Simulation summary

crystal  space group  method  calculated smallest valence-to-conduction band separation at the same k-point [eV]  bandgap calculated with spin–orbit coupling (SOC) [eV]  mass density [g/cm³]  E_hull (compound itself excluded from the hull) [meV per atom]
LaSbSiO6  P21/c  HSE06  4.72  4.73  5.19  53